Computed values

Within r2SCAN, ScZr7 in Immm is found to have a phonon-limited resistivity at 300 K along the most conductive direction (r2SCAN, with any spin-orbit correction) of 54.58 μΩ cm.
Within r2SCAN, Ti2InN in P6_3/mmc is found to have a phonon-limited resistivity at 300 K along the most conductive direction (r2SCAN, with any spin-orbit correction) of 32.76 μΩ cm.